Crystal & Space group & System & Theory & Remark & Result \\
\hline
rhombohedral B$_3$Cr & R$\bar{3}$m, no. 166 & in the WB$_3$ lattice & TM & doubtful: the average over energy may be far from the value at the Fermi level itself, and can even change the other way & near-Fermi-level density of states (DOS, window half-width ≈ 0.2 eV) 0.458 states/eV per atom \\
TiAuIn2 & P4/mmm & -1.2% uniaxial strain along [001] & r²SCAN & - & near-Fermi-level density of states (DOS, window half-width ≈ 0.2 eV) 0.524 states/eV per atom; average electron speed at the Fermi level 4.517 10⁵ m/s; strain-induced change in total energy 0.818 meV per atom; σ$_{uniaxial}$ (tensile > 0) -1.229 GPa \\
hexagonal N$_2$TeZr$_2$ & P6$_3$/mmc, no. 194 & biaxially strained by -1% in the (0001) plane & r²SCAN & - & lattice parameter along the a axis 3.668 Å; lattice parameter c 14.19 Å; mass density 6.791 g/cm³; mean nearest-neighbor separation 2.344 Å; shortest center-to-vertex distance in the N coordination polyhedron 2.156 Å; longest N–X distance (X = first-shell neighbor) 2.177 Å \\
tetragonal NiRu$_2$W & P4/mmm, no. 123 & - & PBEsol & without LO-TO splitting & highest phonon wavenumber at q = 0 (without LO–TO splitting) 234 cm⁻¹ \\
rhombohedral Cl$_6$GeNa$_2$Sn & R3, no. 146 & -1% uniaxial deformation along [1$\bar{1}$00] & PBEsol & - & softest optical mode frequency at q = 0 (negative if unstable) 46.59 cm⁻¹; ⟨ε$_∞$⟩ 3.626; n$_{avg}$ (long-wavelength limit, mean over directions) 1.904 \\
CsRbAl2S4 & C2 & -1% uniaxial strain along [010] & PBEsol & - & static dielectric constant 8.6 \\
trigonal ordered Si$_{0.4375}$Ge$_{0.5625}$ & P3m1, no. 156 & +2.4% uniaxial deformation along [0001] & WC & - & theoretical band gap E$_g$ 0.00 eV \\
monoclinic Ga$_2$Ge$_2$O$_7$ & C2/m, no. 12 & in the Sc$_2$Ge$_2$O$_7$ lattice & HSE06+BSE & - & index of refraction n at a wavelength of 589 nm accounting for electron-hole attraction 2.084 \\